We ran rev-vdW-DF2//r2SCAN+rVV10 on the etch step (*Si)3Si• + Br2(g) → (*Si)3SiBr + Br(g) (the dangling bond taking Br from Br2) on Si(111), with one F on each top Si atom (1.15 nm² cell) (remark: not checked against measurements; without the halogen atom's spin-orbit coupling) and found that its E_ads before reaction (negative = bound) is -0.39 eV, its reaction energy ΔE = E(separated products) − E(separated reactants) is -1.22 eV and its ΔE_rxn (separated reactants → adsorbed products, before desorption) is -1.52 eV.